Calculated properties

r2SCAN meta-GGA run on ZrCoSb (P-62m, No. 189) finished: D_calc = 8.39 g/cm^3, E_hull (compound itself excluded from the hull) = 292 meV per atom, cohesion energy = 4.79 eV per atom, density of states at the Fermi energy = 0.21 per eV per atom
r2SCAN meta-GGA run on HfTaCo (P4/mbm, No. 127) finished: D_calc = 14.19 g/cm^3, E_hull (compound itself excluded from the hull) = 136 meV per atom, cohesion energy = 6.49 eV per atom, density of states at the Fermi energy = 0.99 per eV per atom
r²SCAN+U run on PbHfV2O8 (I-4, No. 82) finished: D_calc = 7.16 g/cm^3, E_hull (compound itself excluded from the hull) = 87 meV per atom
GGA-PBEsol run on LiZrSe2 (I41/amd) finished: D_calc = 5.54 g/cm^3, E_hull (compound itself excluded from the hull) = 67 meV per atom, density of states at the Fermi energy = 0.34 per eV per atom